Task: estimate the GGA-PBEsol result for a nanosheet of W2MoReSe4S4 (remark: doubtful: the cells may be in different spin or electronic states, so their differences needn't come from the stated change).
Answer: mixing energy relative to isostructural W2MoReS8 and W2MoReSe8 sheets -4.445 meV atom⁻¹